{"formula": "Mo2TiWTe8", "sg": "Pm", "xc": "PBE+D3(BJ)", "minimum first-shell coordination distance d_min of Ti [Å]": 2.717, "distance from titanium to the furthest atom in its first coordination sphere [Å]": 2.942}
{"formula": "ScInAlN3", "sg": "Imm2", "xc": "MACE-MPA-0 (machine-learned potential)", "enthalpy of formation [eV per atom]": -0.9}
{"formula": "AlAgS2", "sg": "P3m1", "case": "+2% uniaxial strain along [1-100]", "measured": "unstrained AlAgS2 (chalcopyrite, I-42d): refractive index = 2.3", "xc": "DFT (PBEsol)", "wavenumber of the lowest-lying optical phonon at the Brillouin zone centre (negative if imaginary) [1/cm]": 44.36, "orientationally averaged electronic relative permittivity εr,∞": 8.043, "n∞ (orientational average)": 2.836}
{"formula": "MnLi2F6", "sg": "Cmmm", "xc": "DFT (PBEsol)", "enthalpy of formation [eV per atom]": -2.6}